Formula; Space group; Case; Method; Result
Zr2S; P-3m1, trigonal; Se-on-S substitution (Se_S), 1 of 9 replaced; r²SCAN; average DOS within approximately ±0.4 eV of the Fermi level 0.426 states/eV per atom
NiPd5Sn8; P1, triclinic; -; GGA-PBEsol; "average DOS within approximately ±0.4 eV of the Fermi level 0.399 states/eV per atom; mixing energy relative to Ni3Sn4 and Pd3Sn4 in the C2/m structure 5.299 meV/atom"
RuCu3Al6; P3m1, trigonal; Sn-on-Al substitution (Sn_Al) (site 3 of 6), 1 of 24 replaced; SG4; average DOS within approximately ±0.4 eV of the Fermi level 0.215 states/eV per atom
Y5RuIn4; P4/mmm, tetragonal; neutral In vacancy (V_In) (12-fold site), 40-atom host supercell; GGA-PBEsol; average DOS within approximately ±0.4 eV of the Fermi level 0.640 states/eV per atom
Mg3ZnAl3Ge2; P31m; neutral Al vacancy, 27-atom cell; EV93; average DOS within approximately ±0.4 eV of the Fermi level 0.292 states/eV per atom
SmRh2; Fd-3m; Cu substituting for Rh, 25% Cu; LDA; "average DOS within approximately ±0.4 eV of the Fermi level 2.233 states/eV per atom; electron spin polarization in an energy window around E_F 76.27 %; total spin moment per cell 11.03 μB; maximum site-projected spin moment 5.949 μB"
Nb11Mo; C2/m, monoclinic; neutral Nb vacancy (V_Nb) (site 4 of 5), 36-atom host supercell; HSE; average DOS within approximately ±0.4 eV of the Fermi level 1.083 states/eV per atom
Pt5S4Se6; P3m1; -; rVV10; average DOS within approximately ±0.4 eV of the Fermi level 0.243 states/eV per atom
V4AlC2P; P-6m2, hexagonal; B-on-C substitution (B_C), 1 of 8 replaced; r²SCAN; average DOS within approximately ±0.4 eV of the Fermi level 0.458 states/eV per atom
TiNb8; I4/mmm; -; HSE; average DOS within approximately ±0.4 eV of the Fermi level 1.188 states/eV per atom
Y8GaGe3Te4; R-3m, rhombohedral; As-on-Ge substitution (As_Ge), 1 of 6 replaced; r²SCAN; average DOS within approximately ±0.4 eV of the Fermi level 0.338 states/eV per atom
U2Co2Al; P4/mbm, tetragonal; Mn-on-Co substitution (Mn_Co), 1 of 12 replaced; r²SCAN; average DOS within approximately ±0.4 eV of the Fermi level 1.667 states/eV per atom
ScZnSn; Pnma, orthorhombic; -; GGA-PBEsol; average DOS within approximately ±0.4 eV of the Fermi level 0.525 states/eV per atom
Hf2Zr4Si3; Amm2, orthorhombic; -; HSE; "average DOS within approximately ±0.4 eV of the Fermi level 0.428 states/eV per atom; arithmetic mean of the Voigt and Reuss shear moduli 90.36 GPa; aggregate Young's modulus Y (VRH) 223.1 GPa; highest Γ-point phonon frequency of the simulation cell 421.9 cm⁻¹; mixing energy relative to Hf2Si and Zr2Si in the P-62m structure -24.96 meV/atom; isotropic Poisson ratio (VRH) 0.234"
Fe7B3; P63mc, hexagonal; P-on-B substitution (P_B), 1 of 12 replaced; HSE; "average DOS within approximately ±0.4 eV of the Fermi level 0.252 states/eV per atom; electron spin polarization in an energy window around E_F -35.78 %; total spin moment per cell 68.47 μB; maximum site-projected spin moment 2.806 μB"
Ta3Ge2; P4/mbm, tetragonal; neutral interstitial C (C_i), 30-atom host supercell; v2-sregTM; average DOS within approximately ±0.4 eV of the Fermi level 0.529 states/eV per atom